Computed values

1. ikunolite (Bi4S3) (R-3m): r²SCAN+rVV10 modulus of rigidity 16 GPa, elastic modulus (E) 43 GPa
2. hexagonal MoOs3 (P63/mmc): DFT (r2SCAN) modulus of rigidity 224 GPa, elastic modulus (E) 564 GPa
3. tetragonal Ti8Si (I4/mmm): DFT (r2SCAN) modulus of rigidity 50 GPa, elastic modulus (E) 133 GPa
4. monoclinic InNb3O9 (P21): r²SCAN+rVV10 modulus of rigidity 48 GPa, elastic modulus (E) 128 GPa
5. Dy3Ga4 (Immm): DFT (r2SCAN) modulus of rigidity 53 GPa, elastic modulus (E) 130 GPa
6. orthorhombic CaNiGa2 (Cmcm): DFT (r2SCAN) modulus of rigidity 40 GPa, elastic modulus (E) 100 GPa
7. hexagonal InAlSe3 (P61): r²SCAN+rVV10 modulus of rigidity 18 GPa, elastic modulus (E) 46 GPa
8. cubic Y2Pt2O7 (Fd-3m): DFT (r2SCAN) modulus of rigidity 103 GPa, elastic modulus (E) 266 GPa